{"compound": "O(ads) on bare Cu(110), atomic adsorption", "system": "surface concentration 0.93E14 cm-2", "method": "rev-vdW-DF2", "shortest bond from adsorbate O to surface Cu [Å]": 2.03}